Computed values

## orthorhombic intermetallic Sc6MgPt5 [Immm]
r2SCAN results
Fermi-level DOS projected onto Sc 3d orbitals (per eV per Sc atom): 0.67
Fermi-level DOS projected onto Pt 5d orbitals (per eV per Pt atom): 0.24

## orthorhombic barium palladium aluminum oxide (Ba5Pd2AlO11) [Pnma]
r2SCAN results
Fermi-level DOS projected onto Ba 5d orbitals (per eV per Ba atom): 0.052
Fermi-level DOS projected onto Pd 4d orbitals (per eV per Pd atom): 0.89
Fermi-level DOS projected onto Al 3p orbitals (per eV per Al atom): 0.003
Fermi-level DOS projected onto O 2p orbitals (per eV per O atom): 0.43

## tetragonal intermetallic YIrGa4Al [P4/mmm]
r2SCAN results
Fermi-level DOS projected onto Y 4d orbitals (per eV per Y atom): 0.30
Fermi-level DOS projected onto Ir 5d orbitals (per eV per Ir atom): 0.30
Fermi-level DOS projected onto Ga 4s orbitals (per eV per Ga atom): 0.045
Fermi-level DOS projected onto Ga 4p orbitals (per eV per Ga atom): 0.19
Fermi-level DOS projected onto Al 3p orbitals (per eV per Al atom): 0.20

## monoclinic intermetallic AgZn11Ga17 [Cm]
r2SCAN results
Fermi-level DOS projected onto Ag 4d orbitals (per eV per Ag atom): 0.062
Fermi-level DOS projected onto Zn 3d orbitals (per eV per Zn atom): 0.012
Fermi-level DOS projected onto Ga 4s orbitals (per eV per Ga atom): 0.10
Fermi-level DOS projected onto Ga 4p orbitals (per eV per Ga atom): 0.30

## tetragonal barium rhodium phosphide (BaRh2P2) [I4/mmm]
r2SCAN results
Fermi-level DOS projected onto Ba 5d orbitals (per eV per Ba atom): 0.67
Fermi-level DOS projected onto Rh 4d orbitals (per eV per Rh atom): 0.70
Fermi-level DOS projected onto P 3p orbitals (per eV per P atom): 0.41

## trigonal intermetallic Sc3Ru2Ir [P-3m1]
r2SCAN results
Fermi-level DOS projected onto Sc 3d orbitals (per eV per Sc atom): 0.40
Fermi-level DOS projected onto Ru 4d orbitals (per eV per Ru atom): 0.36
Fermi-level DOS projected onto Ir 5d orbitals (per eV per Ir atom): 0.19

## orthorhombic ordered Ta0.5Nb0.5Mo3 [Amm2]
r2SCAN results
Fermi-level DOS projected onto Ta 5d orbitals (per eV per Ta atom): 0.28
Fermi-level DOS projected onto Nb 4d orbitals (per eV per Nb atom): 0.32
Fermi-level DOS projected onto Mo 4d orbitals (per eV per Mo atom): 0.35

## tetragonal intermetallic Sc2ZrAu2 [P4/mbm]
r2SCAN results
Fermi-level DOS projected onto Sc 3d orbitals (per eV per Sc atom): 0.77
Fermi-level DOS projected onto Zr 4d orbitals (per eV per Zr atom): 1.47
Fermi-level DOS projected onto Au 5d orbitals (per eV per Au atom): 0.067

## tetragonal intermetallic MoNi14Ga [P4/mmm]
r2SCAN results
Fermi-level DOS projected onto Mo 4d orbitals (per eV per Mo atom): 0.86
Fermi-level DOS projected onto Ni 3d orbitals (per eV per Ni atom): 1.06
Fermi-level DOS projected onto Ga 4s orbitals (per eV per Ga atom): 0.022
Fermi-level DOS projected onto Ga 4p orbitals (per eV per Ga atom): 0.26

## hexagonal Ti3C2Bi [P63/mmc]
r2SCAN results
Fermi-level DOS projected onto Ti 3d orbitals (per eV per Ti atom): 0.80
Fermi-level DOS projected onto C 2p orbitals (per eV per C atom): 0.051
Fermi-level DOS projected onto Bi 6s orbitals (per eV per Bi atom): 0.031
Fermi-level DOS projected onto Bi 6p orbitals (per eV per Bi atom): 0.33

## orthorhombic intermetallic MgFeGa4 [Pmma]
r2SCAN results
Fermi-level DOS projected onto Fe 3d orbitals (per eV per Fe atom): 0.58
Fermi-level DOS projected onto Ga 4s orbitals (per eV per Ga atom): 0.030
Fermi-level DOS projected onto Ga 4p orbitals (per eV per Ga atom): 0.16

## orthorhombic intermetallic Y3ScAu2 [Pmc21]
r2SCAN results
Fermi-level DOS projected onto Y 4d orbitals (per eV per Y atom): 0.92
Fermi-level DOS projected onto Sc 3d orbitals (per eV per Sc atom): 1.23
Fermi-level DOS projected onto Au 5d orbitals (per eV per Au atom): 0.074

## rhombohedral Sc8Te4Se3S [R-3m]
r2SCAN results
Fermi-level DOS projected onto Sc 3d orbitals (per eV per Sc atom): 0.77
Fermi-level DOS projected onto Te 5s orbitals (per eV per Te atom): 0.003
Fermi-level DOS projected onto Te 5p orbitals (per eV per Te atom): 0.047
Fermi-level DOS projected onto Se 4p orbitals (per eV per Se atom): 0.024
Fermi-level DOS projected onto S 3p orbitals (per eV per S atom): 0.010

## tetragonal intermetallic Y2NbPt9 [P4/mmm]
r2SCAN results
Fermi-level DOS projected onto Y 4d orbitals (per eV per Y atom): 0.059
Fermi-level DOS projected onto Nb 4d orbitals (per eV per Nb atom): 0.20
Fermi-level DOS projected onto Pt 5d orbitals (per eV per Pt atom): 0.33

## monoclinic lanthanum silver silicide (LaAgSi2) [P21/m]
r2SCAN results
Fermi-level DOS projected onto La 5d orbitals (per eV per La atom): 0.51
Fermi-level DOS projected onto La 4f orbitals (per eV per La atom): 0.11
Fermi-level DOS projected onto Ag 4d orbitals (per eV per Ag atom): 0.049
Fermi-level DOS projected onto Si 3p orbitals (per eV per Si atom): 0.20

## Ni3Ge2 [R-3m]
r2SCAN results
Fermi-level DOS projected onto Ni 3d orbitals (per eV per Ni atom): 0.71
Fermi-level DOS projected onto Ge 4s orbitals (per eV per Ge atom): 0.047
Fermi-level DOS projected onto Ge 4p orbitals (per eV per Ge atom): 0.35

## orthorhombic intermetallic Y2RhIrAl4 [Amm2]
r2SCAN results
Fermi-level DOS projected onto Y 4d orbitals (per eV per Y atom): 0.82
Fermi-level DOS projected onto Rh 4d orbitals (per eV per Rh atom): 0.36
Fermi-level DOS projected onto Ir 5d orbitals (per eV per Ir atom): 0.39
Fermi-level DOS projected onto Al 3p orbitals (per eV per Al atom): 0.49

## monoclinic intermetallic Y3CoBi [P21/m]
r2SCAN+rVV10 results
Fermi-level DOS projected onto Y 4d orbitals (per eV per Y atom): 0.87
Fermi-level DOS projected onto Co 3d orbitals (per eV per Co atom): 0.46
Fermi-level DOS projected onto Bi 6s orbitals (per eV per Bi atom): 0.017
Fermi-level DOS projected onto Bi 6p orbitals (per eV per Bi atom): 0.10

## tetragonal intermetallic YCu2GaAl [P4/nmm]
r2SCAN results
Fermi-level DOS projected onto Y 4d orbitals (per eV per Y atom): 0.88
Fermi-level DOS projected onto Cu 3d orbitals (per eV per Cu atom): 0.13
Fermi-level DOS projected onto Ga 4s orbitals (per eV per Ga atom): 0.045
Fermi-level DOS projected onto Ga 4p orbitals (per eV per Ga atom): 0.57
Fermi-level DOS projected onto Al 3p orbitals (per eV per Al atom): 0.35

## Ti3P-type La3Ge [P42/n]
r2SCAN results
Fermi-level DOS projected onto La 5d orbitals (per eV per La atom): 0.81
Fermi-level DOS projected onto La 4f orbitals (per eV per La atom): 0.072
Fermi-level DOS projected onto Ge 4s orbitals (per eV per Ge atom): 0.015
Fermi-level DOS projected onto Ge 4p orbitals (per eV per Ge atom): 0.16

## tetragonal calcium lanthanum phosphide (CaLa2P2) [P4/mbm]
r2SCAN+rVV10 results
Fermi-level DOS projected onto Ca 3d orbitals (per eV per Ca atom): 0.25
Fermi-level DOS projected onto La 5d orbitals (per eV per La atom): 0.46
Fermi-level DOS projected onto La 4f orbitals (per eV per La atom): 0.049
Fermi-level DOS projected onto P 3p orbitals (per eV per P atom): 0.051

## tetragonal ZrAsP [P4/nmm]
r2SCAN results
Fermi-level DOS projected onto Zr 4d orbitals (per eV per Zr atom): 0.35
Fermi-level DOS projected onto As 4s orbitals (per eV per As atom): 0.025
Fermi-level DOS projected onto As 4p orbitals (per eV per As atom): 0.36
Fermi-level DOS projected onto P 3p orbitals (per eV per P atom): 0.21

## Cr2TaO6 [P-31m]
r2SCAN+U results
Fermi-level DOS projected onto Cr 3d orbitals (per eV per Cr atom): 1.09
Fermi-level DOS projected onto Ta 5d orbitals (per eV per Ta atom): 0.050
Fermi-level DOS projected onto O 2p orbitals (per eV per O atom): 0.35

## monoclinic intermetallic Zr2TiIn [C2/m]
r2SCAN results
Fermi-level DOS projected onto Zr 4d orbitals (per eV per Zr atom): 0.93
Fermi-level DOS projected onto Ti 3d orbitals (per eV per Ti atom): 0.81
Fermi-level DOS projected onto In 5s orbitals (per eV per In atom): 0.021
Fermi-level DOS projected onto In 5p orbitals (per eV per In atom): 0.29

## monoclinic intermetallic Ca3Au2Sn2 [C2/m]
r2SCAN results
Fermi-level DOS projected onto Ca 3d orbitals (per eV per Ca atom): 0.24
Fermi-level DOS projected onto Au 5d orbitals (per eV per Au atom): 0.042
Fermi-level DOS projected onto Sn 5s orbitals (per eV per Sn atom): 0.016
Fermi-level DOS projected onto Sn 5p orbitals (per eV per Sn atom): 0.42

## hexagonal Zr5Ge3Si [P63/mcm]
r2SCAN results
Fermi-level DOS projected onto Zr 4d orbitals (per eV per Zr atom): 0.64
Fermi-level DOS projected onto Ge 4s orbitals (per eV per Ge atom): 0.010
Fermi-level DOS projected onto Ge 4p orbitals (per eV per Ge atom): 0.11
Fermi-level DOS projected onto Si 3p orbitals (per eV per Si atom): 0.23

## B2 NiAl [Pm-3m]
r2SCAN results
Fermi-level DOS projected onto Ni 3d orbitals (per eV per Ni atom): 0.46
Fermi-level DOS projected onto Al 3p orbitals (per eV per Al atom): 0.24

## SrPdAl [Pbcm]
r2SCAN results
Fermi-level DOS projected onto Sr 4d orbitals (per eV per Sr atom): 0.43
Fermi-level DOS projected onto Pd 4d orbitals (per eV per Pd atom): 0.12
Fermi-level DOS projected onto Al 3p orbitals (per eV per Al atom): 0.42

## DySe [Fm-3m]
r2SCAN results
Fermi-level DOS projected onto Dy 5d orbitals (per eV per Dy atom): 0.77
Fermi-level DOS projected onto Se 4p orbitals (per eV per Se atom): 0.078

## tetragonal intermetallic CaPd4Zn8 [I4/mmm]
r2SCAN results
Fermi-level DOS projected onto Ca 3d orbitals (per eV per Ca atom): 0.57
Fermi-level DOS projected onto Pd 4d orbitals (per eV per Pd atom): 0.18
Fermi-level DOS projected onto Zn 3d orbitals (per eV per Zn atom): 0.008

## BaNi2Rh [Pmmn]
r2SCAN results
Fermi-level DOS projected onto Ba 5d orbitals (per eV per Ba atom): 0.12
Fermi-level DOS projected onto Ni 3d orbitals (per eV per Ni atom): 0.70
Fermi-level DOS projected onto Rh 4d orbitals (per eV per Rh atom): 0.86

## InGa6Sn [Amm2]
r2SCAN results
Fermi-level DOS projected onto In 5s orbitals (per eV per In atom): 0.11
Fermi-level DOS projected onto In 5p orbitals (per eV per In atom): 0.22
Fermi-level DOS projected onto Ga 4s orbitals (per eV per Ga atom): 0.089
Fermi-level DOS projected onto Ga 4p orbitals (per eV per Ga atom): 0.30
Fermi-level DOS projected onto Sn 5s orbitals (per eV per Sn atom): 0.064
Fermi-level DOS projected onto Sn 5p orbitals (per eV per Sn atom): 0.33